DFT results

wolframite-type iron vanadate (001), slab thickness = 4.8 Å
functional: PBEsol
remark: not the ground state
avg. NN distance rNN: 1.728 Å
height difference between the highest and lowest nuclei in the film: 4.052 Å
smallest interatomic separation: 1.703 Å